compound  space group  case  functional  remark  result
indium gallium zinc oxide  R3m  Ge_{Ga}, ordered model, charge +1, no free-carrier scattering, 1e20 defects/cm³, 300 K, relaxation-time approximation  PBEsol (partly with r2SCAN force constants) + T-matrix and Boltzmann transport  the same calculation in r2SCAN missed its lab check on dopants that give free carriers; the defect's scattering is probably a little low; the real, disordered material conducts heat much less well  phonon frequency (below which 50% of the heat is carried) 1.7 THz; phonon mean free path (below which 50% of the heat is carried) 170 nm
alpha-quartz SiO2  P3221  C on Si's site next to N on O's site, charge 0, C1 symmetry, local vibrational mode: the 3rd highest of 4, in a phonon gap  HSE06 at r2SCAN's lattice  its lab check passed, but had no case like this; may lie within the host's longitudinal optical band  harmonic wavenumber 920 cm-1